Calculated properties

| Compound | Space group | Case | Functional | Result |
|---|---|---|---|---|
| tetragonal Ti2Fe4AlSb | P4/mmm | compare: mixture | BEEF-vdW against the same mixture relaxed again | formation energy from competing phases (BEEF-vdW) -80 meV atom⁻¹ |
| trigonal copper barium tin selenide (BaCu2SnSe4) | P3121 | - | r2SCAN+rVV10 | shear elastic modulus 23 GPa; Young modulus 59 GPa |
| monoclinic PdPt3Sc4O14 | C2/m | - | r²SCAN | magnetization M 0.00 Bohr magnetons per atom |
| tetragonal ZrCoGaAl4 | P4/mmm | - | r²SCAN | atomic volume 15.8 Å³/atom |